Simulation summary

| Formula | Functional | Work of separation per unit area [J/m²] | Closest atomic contact across the interface [angstrom] | Potential step due to the interface dipole [eV] |
|---|---|---|---|---|
| P42/mnm NiF2(110) on F-43m AlSb(110) | r2SCAN+rVV10 | 0.60 | 1.83 | 0.55 |